Simulation summary

Crystal; Space group; System; Method; Lattice parameter a [angstrom]; Lattice constant b [angstrom]; Unit cell dimension c [angstrom]; avg. dopant–NN distance (4 neighbors) [angstrom]; Volumetric strain based on volume per atom [%]
monoclinic C3GeSi6; #8; C-site Ga (site 1 of 3), 1 in 9; GGA-PBEsol; 5.877; 3.396; 14.73; 2.298; 6.229